First-principles data

Crystal	Space group	Case	Functional	Average volume per atom [Å3/atom]
Zr₂WN	P6₃/mmc	-	DFT (r2SCAN)	16.0
LiScPtSi	F4̄3m	-1% isotropic strain within the (001) plane	DFT (r2SCAN)	14.6
AgGaSeTe	I212121	-	WC	27.6
BeCd₃Te₄	Cm	-	PET-OMAD-S (machine-learned potential)	30.8